First-principles data

When an Au_Al center in double perovskite AlNbO6Sr2 (1-in-4 replacement) is calculated with LDA (remark: doubtful: it includes the strain energy of another functional's geometry), the substitution energy is 10.38 eV.
When NiO2Sb [C2221, No. 20] is calculated with PBEsol, the energy of formation is -0.83 eV/atom.